Formula, Symmetry, System, Functional, Remark, Result
ZrHfO4, "Pc, no. 7", "Y-on-Zr substitution neighboring a Ta-on-Hf substitution (YZr–TaHf), polar orthorhombic phase, Hf and Zr in alternate (001) planes, charge -1, spin 1/2, about C1 symmetry, nucleus: O with 1 Ta at 2.14 Å, 2 Zr at 2.14 to 2.28 Å and 1 Hf at 2.22 Å, 2.14 Å from the atom with the most spin", DD-PBE0 on HSE06 geometries, -, ¹⁷O isotropic hyperfine coupling constant 1.29 MHz; anisotropic part b of the ¹⁷O hyperfine interaction (A∥ = a_iso + 2b) -3.34 MHz; ¹⁷O NQCC 0.91 MHz; Voronoi spin population of the atom 0.039 electrons
gaseous GeF4(SMe2), -, name: (dimethyl sulfide)tetrafluorogermanium, binary-encounter-Bethe (BEB) theory on G0W0 levels//ωB97X-D3(BJ), not checked against measurements, electron energy at the peak of the ionisation cross section 91 eV
4H-SiC, -, "interstitial F neighboring an Al-on-Si substitution (F(i)–Al(Si)), 4H polytype, charge -1, spin 1/2, on the hexagonal site of Si, about C1 symmetry, nucleus: C with 3 Si at 1.85 to 1.87 Å and 1 Al at 1.94 Å, 3.4 Å from the atom with the most spin", DD-PBE0 on HSE06 geometries, this charge is never the stable one, ¹³C Fermi contact term a 10.6 MHz; ¹³C anisotropic hyperfine parameter b (A∥ = a + 2b) 3.91 MHz; Voronoi spin population of the atom 0.035 electrons
low-cristobalite SiO2(101) with 4.9 single silanol groups per square nanometre, -, "reaction O-GeH3* + O3 → O-GeH2(OOOH)* (oxidant's insertion; following O-H* + Ge2H6 → O-GeH3* + GeH4; the grafted Ge is bonded to one O of the surface; GeH3 = germyl), 1.63 nm² supercell", transition-state theory on HSE06-D3(BJ)//r²SCAN+rVV10, not checked against measurements; one determinant describes ozone poorly, log10 of the reaction rate per free site in s⁻¹ from the gas at 1 Torr and 100 °C 0.1; log10 of the reaction rate per free site in s⁻¹ from the gas at 1 Torr and 200 °C 0.4; log10 of the reaction rate per free site in s⁻¹ from the gas at 1 Torr and 300 °C 0.6; log10 of the reaction rate per free site in s⁻¹ from the gas at 1 Torr and 400 °C 0.8; log10(k/s⁻¹) from the adsorbed state at 100 °C 7.5; log10(k/s⁻¹) from the adsorbed state at 200 °C 8.3
Al(C2H5)F2/RuAl(110) with mixed Al/Ru termination, -, -, r²SCAN+rVV10//rev-vdW-DF2, the same calculation in rev-vdW-DF2 missed its lab check on binding energies; the slab's lower magnetic state isn't used, adsorption free energy in the harmonic approximation at 200 °C and 10 Pa -0.78 eV; adsorption free energy in the harmonic approximation at 300 °C and 10 Pa -0.50 eV; adsorption free energy in the harmonic approximation at 400 °C and 10 Pa -0.21 eV
amorphous In-Ga-Zn-O (In:Ga:Zn = 2:3:1), -, "O atom (bonded to 1 In and 3 Ga; 3.56 Å from the defect) at an O vacancy (charge +2; the missing O was bonded to 2 In and 2 Ga; nearest metals Ga at 2.2 Å, In at 2.4 Å, In at 2.5 Å, Ga at 3.0 Å and Ga at 3.3 Å)", LAK on r²SCAN geometries, such values missed their lab check; a learned potential made the glass, ¹⁷O quadrupolar coupling constant C_Q 4.20 MHz
Ge, -, "interstitial O neighboring a substitutional S atom (O(i)–S(Ge)), at the measured lattice, charge +1, spin 1/2, about C1 symmetry, nucleus: O with 2 Ge at 1.76 to 1.80 Å, part of the defect, 3.68 Å from the atom with the most spin", r²SCAN on HSE06 geometries, -, ¹⁷O NQCC -6.68 MHz; Voronoi spin population of the atom 0.005 electrons
a-Ga-Zn-O (cation ratio Ga:Zn = 1:1), -, "Ga atom (bonded to 4 O; 3.09 Å from the defect) at an O vacancy holding one H (charge +1; as H on metal; the missing O was bonded to 2 Ga and 1 Zn; nearest metals Zn at 1.9 Å, Ga at 2.0 Å, Ga at 3.1 Å, Zn at 3.3 Å and Zn at 3.5 Å)", r²SCAN, "not checked against measurements; a learned potential made the glass; without the cell's charged background, about 0.2 eV higher per unit of positive charge; with the core hole its sign may differ", initial-state ΔBE(Ga 1s) vs. the Ga mean in the defect-free film 0.17 eV; initial-state ΔBE(Ga 1s) vs. the same atom without the defect 0.24 eV